Calculated properties

tetragonal Ir4Zr3Li (I4/mmm) by r2SCAN → resistivity × MFP, worst axis 26.4 ×10⁻¹⁶ Ω m²
monoclinic Cd2Tl2TeO6 (C2/m) by r2SCAN → elastic tensor component C46 -1.3 GPa
C11H11F3N2O3S (P-1) by r²SCAN+rVV10 → C–H nearest-neighbor distance 1.08 Å, C–N nearest-neighbor distance 1.32 Å, C–F nearest-neighbor distance 1.33 Å, C–C nearest-neighbor distance 1.38 Å, O–S nearest-neighbor distance 1.42 Å, C–O nearest-neighbor distance 1.43 Å
monoclinic BiCa2F (P21/c) by HSE06 → computed VBM–CBM gap 1.56 eV
monoclinic platinum(V) fluoride (PtF5) (C2/c) by r²SCAN+rVV10 → average Bader volume of Pt 11.2 Å3, average Bader volume of F 12.7 Å3
tetragonal In5CrMg (P4/mmm) by r2SCAN → L* 88, a* 1, CIELAB b* -1, chroma (C*ab) 1
trigonal Ni8Sc3Y (P3m1) by r2SCAN → ΔHf -0.43 eV per atom
trigonal Ga3AgY2 (P3m1) by r2SCAN → imaginary part of the interband dielectric function at 3 eV 15, imaginary part of the interband dielectric function at 5 eV 7.6